First-principles data

crystal, space group, case, theory, remark, result
β-ZrF4(100) bearing one additional ZrF4 unit, -, "ligand transfer F* + Sn(acac)2 → acac* + SnF(acac), which hands acac to the added Zr atom (originally bonded to 6 F), 1.54 nm² supercell", ωB97M-V//r²SCAN+rVV10, not checked against measurements; the product has a lower form, reaction energy (from the separated reactants to the separated products) -0.16 eV
alpha-Al2O3, R-3c, "Cr on Al's site, charge -1, 4 unpaired electrons, no free-carrier scattering, 1e20 defects/cm³", PBEsol (partly with r²SCAN force constants) + T-matrix and Boltzmann transport, the same calculation in r2SCAN missed its lab check on dopants that give free carriers; leaves out scattering by the defect's spin or reorientation; sensitive to a small gap between the defect's levels, mean phonon-defect scattering rate from the mass change alone (2 THz) 0.076 ns⁻¹; mean phonon-defect scattering rate from the mass change alone (3 THz) 0.47 ns⁻¹; mean phonon-defect scattering rate from the mass change alone (4 THz) 2.0 ns⁻¹; mean phonon-defect scattering rate from the mass change alone (6 THz) 33 ns⁻¹; mean phonon-defect scattering rate from the mass change alone (8 THz) 59 ns⁻¹; mean phonon-defect scattering rate from the mass change alone (12 THz) 28 ns⁻¹
β-Ga2O3, -, "Zr_{Ga}–v_{O} complex, 6 O around the Ga site (mean 2.00 Å) and 3 Ga around the O site (mean 1.87 Å), M = 0 μ_B for charge +1, 1 μ_B for charge 0", HISS, "the pair isn't bound at some charges; from an extrapolated curve; such barriers missed their lab check, and real ones can be far lower", Marcus capture barrier (electron capture at charge +1) 0.12 eV
clean wurtzite ZnO(10-10), -, "O atom (bonded to Mo, and to Zn of the surface) of intact adsorbed MoO2Cl2, adsorbate coverage of 0.75 per nm²", r²SCAN on r²SCAN+rVV10 geometries, "partly dissociated, with a bond stretched by over 18%; at best metastable, as a reacted form is lower", Bader charge of O (ground state) -0.94 e
WSi2, No. 139, "Cl_{i} migration, highest-D direction, (001) in-plane, exposed to HCl and H2 each at 1 bar, Henrian behavior and no compound precipitation assumed", r²SCAN+rVV10 + harmonic transition-state theory on rescaled r²SCAN geometries and vibrations, not checked against measurements, log10 of the permeability in atoms/(m s) (100 °C) -135.6; log10 of the permeability in atoms/(m s) (400 °C) -67.5; log10 of the permeability in atoms/(m s) (800 °C) -35.9
otherwise uncovered (110) surface of InSb, -, "reaction PH3(g) + CH3* → PH2* + CH4(g) (exchange with a surface group; the molecule's H atom bonds to the surface group's C atom, and the rest of the molecule stays on the surface) at a surface In atom, next to an H-covered Sb atom, in-plane cell area 1.80 nm²", HSE06-D3(BJ)//r²SCAN+rVV10, not checked against measurements, "adsorption energy before reaction (negative if bound) -0.83 eV; reaction energy (from the separated reactants to the separated products) -0.76 eV; reaction energy (from the separated reactants to the adsorbed products, before desorption) -1.04 eV; desorption energy of the gaseous product 0.28 eV"
oxidative addition reaction RuH2(PF3)3 + SiH2Cl2 → RuH3(SiHCl2)(PF3)3 in the gas phase, -, -, PBE0-D3(BJ)//ωB97X-D3(BJ), the same calculation in ωB97M-V missed its lab check on transition metals' reaction enthalpies, reaction enthalpy at 298 K -142.4 kJ/mol
Ta(NMe2)5 adsorbed on amorphous HfO2 with 6.7 F per nm², -, "non-dissociative adsorption, θ = 0.84 nm⁻²", r²SCAN+rVV10, "one small patch, and a learned potential made the glass; the surface is metastable, as it has a lower form; a bond of the surface opens", net Bader charge on the adsorbate 0.18 e; vacuum level shift on adsorption -0.93 eV
Si2CN4, No. 41, Fe_{C} defect, HSE06 hybrid DFT, the carriers may be the host's own; a charge may not be stable; this method missed its lab check, lowest stable charge -3 e
a-InGaZnO (In:Ga:Zn = 1:3:6), -, "O atom (bonded to 1 Ga and 3 Zn; 3.45 Å from the defect) at interstitial H (charge -1; as H on metal; nearest metals Zn at 1.7 Å, Ga at 1.7 Å, Zn at 2.5 Å, Zn at 2.9 Å and Zn at 3.1 Å)", LAK on r²SCAN geometries, such values missed their lab check; a learned potential made the glass; usually not the lowest form at this charge, quadrupole coupling C_Q of ¹⁷O 2.52 MHz
R3m-phase InGaZnO4 doped on the Ga site at P/(P + Ga) = 11.1 at.% (1.4×10²¹ P atoms/cm³), -, "non-SOC calculation, crystal with distinct Ga and Zn layers, ordered array of charge-neutral dopants, local symmetry Cs, undoped lattice constants from r2SCAN", TASK on r²SCAN geometries, "not checked against measurements; another form is close in energy, and other methods may prefer it", Fermi level above the conduction band edge (undoped host with as many electrons in jellium) 1.814 eV
reaction ZrCl4(g) + 8 SiH3Cl(g) → ZrSi2(s) + 6 SiCl2(g) + 12 H2(g), -, -, r²SCAN+rVV10//rev-vdW-DF2, "this method missed its lab check, putting depositions too far uphill", electronic reaction energy 10.23 eV; reaction free energy with each gas at 1 bar (200 °C) 4.40 eV; reaction free energy with each gas at 1 bar (300 °C) 3.33 eV; reaction free energy with each gas at 1 bar (400 °C) 2.24 eV